First-principles data

## indium monophosphide (InP) (No. 166)
DFT-PBEsol results
calculated band gap E_g: 0.51 eV
expt.: InP (F-43m): band gap 1.3 eV (300 K)

## willemite-II Si3N4 (I-43d)
HSE06@PBE results
calculated band gap E_g: 5.54 eV
expt.: Si3N4 (amorphous): band gap 5.0 eV (298 K)

## ZrPtS4 (P2/m)
HSE06@PBE results
calculated band gap E_g: 1.34 eV

## rocksalt scandium(III) nitride (No. 225)
DFT-HSE06 results
calculated band gap E_g: 0.92 eV
expt.: band gap 0.9 eV